With HSE06 on r2SCAN geometries, we obtain for an O atom (bonded to 1 In, 1 Ga and 2 Zn at 1.84 to 2.21 Å) in amorphous In-Ga-Zn-O (In:Ga:Zn = 3:2:1) (defect-free, quenched sample 3) (remark: such values missed their lab check; a learned potential made the glass) a quadrupole coupling C_Q of ¹⁷O of 1.97 MHz.
Calculations on the (Be_Ga + V_Ga) complex in alpha-gallium nitride (charge -2, spin 1, about C1 symmetry, nucleus: Ga with 4 N at 1.92 to 1.96 Å, 5.23 Å from the atom with the most spin) with r2SCAN on HSE06 geometries (remark: the isotropic part lacks core polarization; in a test radical the isotropic part was over 25% off the all-electron value) yield an isotropic ⁶⁹Ga hyperfine coupling a of -50.3 MHz and an axial ⁶⁹Ga hyperfine coupling b (A∥ = a + 2b) of 0.53 MHz.
Calculations on the band of the S-H stretch of weakly hydrogen-bonded SH bonded to three Zn (2 modes per cell) on cubic (zinc-blende) ZnS(110) with H₂S adsorbed two-thirds molecularly and one-third dissociatively as SH and H, at one molecule per surface Zn site (1.2 nm² cell) with GGA-PBEsol (remark: not checked against measurements; rough, from few k-points) yield an infrared intensity (per cell, summed over both in-plane directions) of 750 km/mol.
Calculations on rutile GeO₂ (P42/mnm) doped with Ta on 2.08% of the Ge sites (7.5×10²⁰ cm⁻³) (periodic array of neutral dopants, at the undoped r2SCAN lattice, no spin-orbit coupling) with LAK on r2SCAN geometries (remark: not checked against measurements; dopant states pin the Fermi level, so the carrier count is an estimate) yield a share of the conduction band edge on Ta of 5.0 % and a spin splitting of the conduction band edge (minority minus majority) of 0.022 eV.
With RPBE//r2SCAN+rVV10, we obtain for the reaction O-H* + O-ZrCl3* → (O)2ZrCl2* + HCl (later ligand exchange; following O-H* + ZrCl4 → O-ZrCl3* + HCl; the grafted Zr is bonded to two O and one OH of the surface) on monoclinic HfO₂(1̄11) hydroxylated to 2.3 terminal OH/nm² and 2.3 bridging OH/nm² (1.31 nm² cell) (remark: r2SCAN+rVV10 missed its lab check on barriers; a lower path may exist) an activation barrier of 1.41 eV, a reverse barrier (from the adsorbed products) of 0.17 eV and an overall barrier (largest rise from any state to a later one, desorption included) of 1.41 eV.
Calculations on the (Ga_Al + N_O) complex in θ-alumina (charge 0, spin 1/2, on the Al site with 4 O at a mean 1.77 Å and the O site with 3 Al at a mean 1.79 Å, about C1 symmetry, nucleus: O with 3 Al at 1.75 to 1.88 Å, 2.72 Å from the atom with the most spin) with HSE06 hybrid DFT yield an isotropic ¹⁷O hyperfine coupling a of -2.38 MHz, an axial ¹⁷O hyperfine coupling b (A∥ = a + 2b) of -2.78 MHz, a quadrupole coupling eQVzz/h of ¹⁷O of 2.98 MHz, a field-gradient asymmetry η of 0.15, a net spin on the atom (in its Voronoi cell) of 0.013 electrons and a net p spin on the atom (in its PAW sphere) of 0.012 electrons.
Calculations on Pd on Si's site in diamond cubic Si [Fd-3m] with r2SCAN with HSE06 band edges (remark: a charge may not be stable) yield a highest stable charge of 2 e.
Calculations on Hf-doped Zn₂SnO₄ (P₄₁₂₂), 25% Hf_Sn, 3.1×10²¹ cm⁻³ (periodic array of neutral dopants, at the undoped r2SCAN lattice, no spin-orbit coupling) with r2SCAN meta-GGA (remark: the same calculation in HSE06 missed its lab check) yield a calculated change in the band gap on doping (between the host-like band edges) of 0.308 eV.
With TASK on r2SCAN geometries, we obtain for SiGe (F-43m) with S on 1.56% of the Si sites (3.7×10²⁰ cm⁻³) (ordered alloy, periodic array of neutral dopants, at the undoped r2SCAN lattice, site symmetry -43m, no spin-orbit coupling) (remark: not checked against measurements; another form is close in energy, and other methods may prefer it; its carriers are neither clearly free nor bound) a shift of the valence band edge on doping (aligned at the host's cores) of -0.050 eV, a spectral weight kept by the valence band edge of 97 % and a share of the valence band edge on S of 0.8 %.
Calculations on Fe on Ga's site next to N on O's site in β-Ga2O3 [C2/m] (charge +1, spin 5/2, on the Ga site with 6 O at a mean 2.00 Å and the O site with 3 Ga at a mean 1.87 Å, about Cs symmetry, nucleus: Ga with 6 O at 1.93 to 2.07 Å, 3.07 Å from the atom with the most spin, mean of 2 alike) with r2SCAN on HSE06 geometries yield a quadrupole coupling eQVzz/h of ⁶⁹Ga of 9.85 MHz and a net spin on the atom (in its Voronoi cell) of 0.004 electrons.
With r2SCAN+rVV10, we obtain for the Au monomer at an A step (square microfacet) on Pt(111) (remark: this method missed its lab check on barriers; the slab's magnetism may be an artefact) a hopping barrier on the upper terrace of 0.184 eV, a hopping barrier along the step's foot of 0.508 eV, a barrier for descending the step by a hop, from its upper edge of 0.155 eV, a Ehrlich-Schwoebel barrier by a hop (descent saddle less terrace saddle) of -0.197 eV, a barrier for descending the step by exchange, from its upper edge of 0.647 eV and a Ehrlich-Schwoebel barrier by exchange (descent saddle less terrace saddle) of 0.295 eV.
Calculations on the ligand dissociation step on Rh(100) (BH₂OC(CF₃)(CHC(CF₃)(O))* → hfac* + BH₂*) (hfac: hexafluoroacetylacetonate) with harmonic transition-state theory on r2SCAN+rVV10//rev-vdW-DF2 (remark: the same calculation in rev-vdW-DF2 missed its lab check on barriers) yield a log10 of the backward rate constant in s⁻¹ (300 °C, per site at unit coverages) of -0.1 and a log10 of the reaction probability per collision from the gas (300 °C) of 0.0.
With r2SCAN+rVV10, we obtain for (0001)-oriented wurtzite AlN between short-circuited (110)-oriented HfN electrodes (8 cation planes thick, rock-salt HfN strained to fit the film, abrupt single-domain model, planes counted from the interface that the polarization points away from) (remark: not checked against measurements) a mean cation Bader charge in cation plane 7 of 2.39 e and a mean cation Bader charge in cation plane 8 of 2.00 e.
Calculations on Int-1 on the aqueous F⁻ pathway breaking the Si-N bond of the cluster SiF₃-N(SiH₃)₂ (model of silicon nitride) (4 further explicit waters, etchant at 1 mol/L, associative path; at this point: adduct) with B3LYP-D4/C-PCM yield a Si-N distance (bond to the leaving group) of 1.733 Å.
With PBEsol on r2SCAN geometries, we obtain for K migration by the vacancy mechanism in ScAl [Pm-3m] (on Al's site, paired with a vacancy of Al) (remark: not checked against measurements) a solute-vacancy binding energy (positive if they attract) of 0.50 eV.
Calculations on grain boundary diffusion of Bi along the Σ5 (310)[001] symmetric tilt grain boundary in fcc Cu with GGA-PBEsol (remark: the same calculation in r2SCAN missed its lab check) yield an energy of the substitutional Bi above the most stable state of Bi there of 0.07 eV and an energy of the Bi interstitial or interstitialcy above the most stable state of Bi there of 0.34 eV.
With optB88-vdW//rev-vdW-DF2, we obtain for scission of chemisorbed Ni(NO) into adsorbed Ni and adsorbed NO on Al-terminated NiAl(100) (remark: the same calculation in rev-vdW-DF2 missed its lab check) an activation barrier from the adsorbed reactant of 0.83 eV.
With r2SCAN + defect scattering theory, we obtain for the (Oᵢ + V_Al) complex in Al₃Cu₂ [P3̄m1, trigonal] (vacancy on the 2d Al site) (remark: not checked against measurements; only metastable, as the same atoms are lower as a pair) a residual resistivity in the dilute limit (averaged over directions) of 32.3 μΩ cm per at.%, a residual resistivity in the dilute limit (along a) of 30.0 μΩ cm per at.% and a residual resistivity in the dilute limit (along c) of 36.8 μΩ cm per at.%.
Calculations on the gas-phase ion-pair formation e⁻ + Ge(OH)(iPr-amd) → Ge(iPr-amd)⁺ + OH⁻ + e⁻ (iPr-amd: N,N'-diisopropylacetamidinato) with PBE0-D3(BJ)//ωB97X-D3(BJ) (remark: not checked against measurements) yield a thermochemical threshold energy at 0 K of 7.97 eV.
Calculations on a Si vacancy with added 3 H near the interface of Si3N4 on Si(001) (3.8 Å into the Si from interface 1) with HSE06 hybrid DFT (remark: one site in one model; includes a wider rearrangement of the stack; not checked against measurements) yield a binding energy (positive if bound) relative to 3 free H atoms (Fermi level at the VBM of Si) of 8.88 eV.
Calculations on the reaction Zr(PEt3)* + 4 F* → ZrF4(PEt3)(g) at the added Zr atom (originally bonded to 6 F) on β-ZrF4(100) with one added ZrF4 unit (1.54 nm² cell) with r2SCAN+rVV10 (remark: not checked against measurements; a state may be metastable) yield a desorption energy of the etch product of 2.65 eV.
With HISS, we obtain for oxygen vacancy in amorphous gallium–zinc oxide (Ga:Zn atomic ratio 1:5) (remark: a learned potential made the glass; not checked against measurements; in r2SCAN it would probably ionise first at most sites; a larger cell would probably lower r2SCAN's barrier at most sites) a standard deviation over sites of the lowest single-hop barrier (charge 0, the vacancy moves) of 0.59 eV.
Calculations on a near-interface H interstitial at Al₂O₃ on In₀.₅Ga₀.₅As(110) (0.1 Å into the amorphous Al2O3 from interface 2, the lower (110) face of In0.5Ga0.5As against Al2O3, bonded to 1 As at charge +1, bonded to 1 As at charge -1) with HISS (remark: one site in one model; not converged with the cell's size; the same calculation in HSE06 missed its lab check) yield a transition level above valence band of In0.5Ga0.5As (+1/-1) of 0.54 eV.
With rev-vdW-DF2//r2SCAN+rVV10, we obtain for the etch step (*C)3Si• + CH2F2(g) → (*C)3SiF + CH2F(g) (the dangling bond taking F from CH2F2) on H-terminated 4H-SiC(0001) (one H per surface Si atom) (0.98 nm² cell) (remark: not checked against measurements; on the hexagonally stacked one of this polytype's two terraces) an adsorption energy before reaction (negative if bound) of -0.14 eV, a reaction energy (from the separated reactants to the separated products) of -1.24 eV, a reaction energy (from the separated reactants to the adsorbed products, before desorption) of -1.38 eV and a desorption energy of the gaseous product of 0.15 eV.